Simulation summary

Task: estimate the PBE result for GaIn3N4 (Cm, no. 8) ((001)-plane biaxial strain: -1.2%).
Answer: length of lattice vector a 12.67 Å, b-axis lattice constant 3.443 Å, unit-cell parameter c 6.081 Å, volumetric mass density 6.627 g/cc, average nearest-neighbor distance ⟨dNN⟩ 2.065 Å and shortest bond length from In to its first coordination sphere 2.128 Å

Task: estimate the LDA result for Al2NP (P3m1, no. 156) (under 5 GPa).
Answer: length of lattice vector a 3.388 Å, unit-cell parameter c 5.676 Å, volumetric mass density 2.913 g/cc, average nearest-neighbor distance ⟨dNN⟩ 1.992 Å, shortest bond length from P to its first coordination sphere 2.211 Å and longest P bond length in the first coordination shell 2.313 Å

Task: estimate the PBEsol result for Pb6S5Se (C2/m, no. 12).
Answer: length of lattice vector a 13.26 Å, b-axis lattice constant 5.928 Å, unit-cell parameter c 8.387 Å, volumetric mass density 7.875 g/cc, average nearest-neighbor distance ⟨dNN⟩ 2.943 Å and conventional unit-cell parameter β 108.4 deg

Task: estimate the r2SCAN+D3(BJ) result for HfPtS4 (P2/m, no. 10) ((100)-plane biaxial strain: -1.5%).
Answer: length of lattice vector a 5.851 Å, b-axis lattice constant 3.535 Å, unit-cell parameter c 5.838 Å, volumetric mass density 6.904 g/cc, average nearest-neighbor distance ⟨dNN⟩ 2.431 Å and shortest bond length from Hf to its first coordination sphere 2.517 Å